Computed values

crystal	system	theory	remark	shortest bond length Cu-O [Å]	longest bond length Cu-O [Å]	bond length Cu-Cl (to the adsorbate) [Å]
Cu2O(111) (clean surface)	surface Cu atom (bonded to 2 O, and to Cl of the adsorbate; level with the adsorbate-free surface's top heavy atom) beside reacted Si2Cl6 (split into Cl4Si2 (on Cu and O) and 2 × Cl (on Cu)), surface concentration Γ = 0.81 nm⁻²	r2SCAN+rVV10	another termination may be more stable; the surface is metastable, as it has a lower form; other products may be lower	1.89	1.96	2.49